Computed values

* Sr2Pd3CuGe4 [P-4m2]: DFT (r2SCAN) strontium 4d density of states at the Fermi energy per eV per strontium atom 0.45, palladium 4d density of states at the Fermi energy per eV per palladium atom 0.37, copper 3d density of states at the Fermi energy per eV per copper atom 0.15, germanium 4s density of states at the Fermi energy per eV per germanium atom 0.051, germanium 4p density of states at the Fermi energy per eV per germanium atom 0.53
* TaW [Cmme, No. 67]: DFT (r2SCAN) tantalum 5d density of states at the Fermi energy per eV per tantalum atom 0.72, tungsten 5d density of states at the Fermi energy per eV per tungsten atom 0.42
* C2NbZr2 [C2/m, No. 12]: DFT (r2SCAN) zirconium 4d density of states at the Fermi energy per eV per zirconium atom 0.53, niobium 4d density of states at the Fermi energy per eV per niobium atom 0.97, carbon 2p density of states at the Fermi energy per eV per carbon atom 0.087
* AlMn2Nb [P4/mmm, No. 123]: DFT (r2SCAN) manganese 3d density of states at the Fermi energy per eV per manganese atom 0.55, niobium 4d density of states at the Fermi energy per eV per niobium atom 0.51, aluminum 3p density of states at the Fermi energy per eV per aluminum atom 0.19